{"compound": "HfS2 (P-3m1) with P on 5.56% of the S sites (1.7×10²¹ cm⁻³)", "system": "layered bulk crystal, periodic neutral dopants, pristine r2SCAN+rVV10 cell, no SOC", "method": "r²SCAN on r²SCAN+rVV10 geometries", "remark": "not checked against measurements; its carriers are neither clearly free nor bound; the valence band edge is ill-defined", "mean energy of the minority-spin P p level in the valence band (above the valence band edge) [eV]": -0.090, "bottom of the minority-spin P p level in the valence band (above the valence band edge) [eV]": -0.52, "top of the minority-spin P p level in the valence band (above the valence band edge) [eV]": 0.43, "filling of the minority-spin P p level in the valence band [%]": 76, "share on P of the minority-spin P p level in the valence band [%]": 29}